{"compound": "Ru2NbTa", "space_group": "P4/mmm", "system": "(110) surface, d_slab = 4.3 Å", "method": "r²SCAN", "electronic DOS in a window of about ±0.2 eV centered on the Fermi energy [states/eV per atom]": 0.906}
{"compound": "NbW2Si6", "space_group": "C2/m", "system": "(100) surface, 11.9 Å film", "method": "GGA-PBE", "electronic DOS in a window of about ±0.2 eV centered on the Fermi energy [states/eV per atom]": 0.348}
{"compound": "MoSi2-type CuHf2", "system": "(001) surface, d_slab = 16.5 Å", "method": "r²SCAN", "electronic DOS in a window of about ±0.2 eV centered on the Fermi energy [states/eV per atom]": 1.255}
{"compound": "Ti2CN", "space_group": "R-3m", "system": "(10-10) surface, d_slab = 3.5 Å", "method": "PW91", "electronic DOS in a window of about ±0.2 eV centered on the Fermi energy [states/eV per atom]": 0.363}
{"compound": "GaCuPtAs", "space_group": "P3m1", "method": "GGA-PBE", "electronic DOS in a window of about ±0.2 eV centered on the Fermi energy [states/eV per atom]": 0.364, "Fermi-surface average of vF [10⁵ m/s]": 6.978}
{"compound": "BiY2O2", "space_group": "I4/mmm", "method": "GGA-PBE", "remark": "doubtful", "electronic DOS in a window of about ±0.2 eV centered on the Fermi energy [states/eV per atom]": 0.118}
{"compound": "AuSb2", "space_group": "Pa-3", "system": "(001) surface, 10.0 Å film", "method": "PBE+D4", "electronic DOS in a window of about ±0.2 eV centered on the Fermi energy [states/eV per atom]": 0.364}
{"compound": "BiPb", "space_group": "P4/mmm", "system": "(110) surface, d_slab = 7.3 Å", "method": "GGA-PBEsol", "electronic DOS in a window of about ±0.2 eV centered on the Fermi energy [states/eV per atom]": 0.582}
{"compound": "GeC3", "space_group": "Imm2", "system": "(100) surface, d_slab = 4.2 Å", "method": "GGA-PBE", "electronic DOS in a window of about ±0.2 eV centered on the Fermi energy [states/eV per atom]": 0.208}
{"compound": "WGeSi", "space_group": "I4mm", "method": "DFT-LDA", "electronic DOS in a window of about ±0.2 eV centered on the Fermi energy [states/eV per atom]": 0.169, "Fermi-surface average of vF [10⁵ m/s]": 4.879}
{"compound": "alpha-VSr2O4", "space_group": "I4/mmm", "method": "GGA-PBE", "electronic DOS in a window of about ±0.2 eV centered on the Fermi energy [states/eV per atom]": 0.318, "spin polarisation in the vicinity of the Fermi level [%]": 82.69, "maximum atom-resolved spin moment [μB]": 0.605}
{"compound": "Al", "system": "(111) surface, d_slab = 6.9 Å", "method": "RPBE+D3", "remark": "doubtful", "electronic DOS in a window of about ±0.2 eV centered on the Fermi energy [states/eV per atom]": 0.359}
{"compound": "orthorhombic W2C", "system": "(001) surface, d_slab = 5.2 Å", "method": "r²SCAN", "remark": "doubtful", "electronic DOS in a window of about ±0.2 eV centered on the Fermi energy [states/eV per atom]": 0.361}
{"compound": "Al4Li5", "space_group": "P-3m1", "method": "GGA-PBE", "electronic DOS in a window of about ±0.2 eV centered on the Fermi energy [states/eV per atom]": 0.147}
{"compound": "GaInSb2", "space_group": "Cm", "method": "AM05", "electronic DOS in a window of about ±0.2 eV centered on the Fermi energy [states/eV per atom]": 0.369}
{"compound": "Mo5W2", "space_group": "C2/m", "system": "(001) surface, d_slab = 5.2 Å", "method": "GGA-PBE", "electronic DOS in a window of about ±0.2 eV centered on the Fermi energy [states/eV per atom]": 1.144}
{"compound": "Ti2SiGe", "space_group": "P-6m2", "system": "(010) surface, 5.2 Å film", "method": "GGA-PBE", "electronic DOS in a window of about ±0.2 eV centered on the Fermi energy [states/eV per atom]": 0.868}
{"compound": "ZnPd", "system": "(101) thin film, thickness ~9 Å, Mg replacing the outermost Zn atoms", "method": "r²SCAN", "electronic DOS in a window of about ±0.2 eV centered on the Fermi energy [states/eV per atom]": 0.306}
{"compound": "NiCoFe2", "space_group": "P4/mmm", "system": "(110) surface, d_slab = 8.1 Å", "method": "PW91", "electronic DOS in a window of about ±0.2 eV centered on the Fermi energy [states/eV per atom]": 0.785, "spin polarisation in the vicinity of the Fermi level [%]": -61.83, "maximum atom-resolved spin moment [μB]": 2.898}
{"compound": "LuLa", "system": "(11-20) film, about 11 Å thick", "method": "r²SCAN", "electronic DOS in a window of about ±0.2 eV centered on the Fermi energy [states/eV per atom]": 1.667}
{"compound": "AuLaGe", "space_group": "P63mc", "method": "WC", "remark": "doubtful", "electronic DOS in a window of about ±0.2 eV centered on the Fermi energy [states/eV per atom]": 0.172}
{"compound": "Ag2Li", "space_group": "P-3m1", "system": "(0001) surface, d_slab = 20.5 Å", "method": "rSCAN", "electronic DOS in a window of about ±0.2 eV centered on the Fermi energy [states/eV per atom]": 0.274}
{"compound": "TiSSe", "space_group": "P3m1", "method": "PBE+D3(BJ)", "electronic DOS in a window of about ±0.2 eV centered on the Fermi energy [states/eV per atom]": 0.253, "Fermi-surface average of vF [10⁵ m/s]": 3.674}
{"compound": "MoP", "space_group": "P-6m2", "system": "(11-20) surface, d_slab = 8.0 Å", "method": "GGA-PBEsol", "electronic DOS in a window of about ±0.2 eV centered on the Fermi energy [states/eV per atom]": 0.940}
{"compound": "ZrC", "system": "(110) thin film, thickness ~8 Å, Nb replacing the outermost Zr atoms", "method": "GGA-PBEsol", "electronic DOS in a window of about ±0.2 eV centered on the Fermi energy [states/eV per atom]": 0.453}
{"compound": "TiMoCo", "space_group": "Ima2", "method": "r²SCAN", "electronic DOS in a window of about ±0.2 eV centered on the Fermi energy [states/eV per atom]": 0.968}
{"compound": "Au", "system": "(111) film, about 12 Å thick, with Al for the outermost Au", "method": "r²SCAN", "electronic DOS in a window of about ±0.2 eV centered on the Fermi energy [states/eV per atom]": 0.382}
{"compound": "CuZrTa", "space_group": "I4mm", "system": "(100) surface, d_slab = 4.3 Å", "method": "r2SCAN+SOC", "electronic DOS in a window of about ±0.2 eV centered on the Fermi energy [states/eV per atom]": 1.211}
{"compound": "IrWO4", "space_group": "P21/c", "system": "(001) surface, d_slab = 7.8 Å", "method": "GGA-PBEsol", "electronic DOS in a window of about ±0.2 eV centered on the Fermi energy [states/eV per atom]": 0.453}
{"compound": "SnMnCa", "space_group": "P4/nmm", "method": "BLYP", "remark": "not the ground state", "electronic DOS in a window of about ±0.2 eV centered on the Fermi energy [states/eV per atom]": 0.863, "spin polarisation in the vicinity of the Fermi level [%]": -19.53, "maximum atom-resolved spin moment [μB]": 3.349}
{"compound": "MnS2", "space_group": "Fd-3m", "system": "(001) surface, d_slab = 9.3 Å", "method": "GGA-PBEsol", "electronic DOS in a window of about ±0.2 eV centered on the Fermi energy [states/eV per atom]": 0.449, "spin polarisation in the vicinity of the Fermi level [%]": -5.08, "maximum atom-resolved spin moment [μB]": 2.508}
{"compound": "NiPtSi", "space_group": "F-43m", "system": "(110) surface, d_slab = 3.9 Å", "method": "GGA-PBEsol", "electronic DOS in a window of about ±0.2 eV centered on the Fermi energy [states/eV per atom]": 0.549}